Formula  Symmetry  Theory  Remark  Result
Hf3ZrO8  I-42m  MACE-MPA-0 (machine-learned potential)  -  volume 11.4 A^3/atom
B12PbGe  P4/mmm  DFT-PBEsol  doubtful  hole effective mass (harmonic mean over directions) 0.393 m0